Calculated properties

single adatom of Ru on Cu(111) with one quarter of its top-layer sites taken by Sn | transition-state theory on RPBE with r²SCAN+rVV10's prefactor (remark: not checked against measurements; functionals disagree on its spin; the added element's arrangement is assumed) | hop frequency per pathway in the easiest direction at 25 °C 220000 s⁻¹ | hop frequency per pathway in the easiest direction at 100 °C 5.6e+06 s⁻¹ | hop frequency per pathway in the easiest direction at 250 °C 2.3e+08 s⁻¹ | hop frequency per pathway in the easiest direction at 400 °C 1.8e+09 s⁻¹
a single W adatom on one layer of pseudomorphic W on Ru(0001) | transition-state theory on PBEsol with r²SCAN+rVV10's prefactor (remark: not checked against measurements; the added element's arrangement is assumed) | hop frequency per pathway in the easiest direction at 25 °C 4.5e+07 s⁻¹ | hop frequency per pathway in the easiest direction at 100 °C 4e+08 s⁻¹ | hop frequency per pathway in the easiest direction at 250 °C 4.9e+09 s⁻¹ | hop frequency per pathway in the easiest direction at 400 °C 2e+10 s⁻¹
W adatom on Ta(2 ML)/W(110), pseudomorphic | transition-state theory on r²SCAN+rVV10 (remark: not checked against measurements; the added element's arrangement is assumed) | hop frequency per pathway in the easiest direction at 25 °C 20 s⁻¹ | hop frequency per pathway in the easiest direction at 100 °C 3300 s⁻¹ | hop frequency per pathway in the easiest direction at 250 °C 1.1e+06 s⁻¹ | hop frequency per pathway in the easiest direction at 400 °C 2.8e+07 s⁻¹